Calculated properties

chd adsorbed on Ru(0001) precovered with 1.3 dmpd per nm², 1.59 nm² cell, chd: 1,3-cyclohexadiene, dmpd: 2,4-dimethylpentadienyl / rev-vdW-DF2 / minimum bond length from adsorbed-species carbon to surface ruthenium 2.17 Å / minimum bond length from adsorbed-species hydrogen to surface ruthenium 1.95 Å / max. C-C bond length (adsorbate) 1.53 Å / intramolecular C–H bond length of the adsorbed species 1.15 Å
gas-phase dissociative ionization e⁻ + La(OMe)3 → La(OMe)2 + OCH3⁺ (rearranged) + 2 e⁻ / CCSD(T)//ωB97X-D3(BJ) (remark: not checked against measurements) / thermochemical onset at 0 K 11.80 eV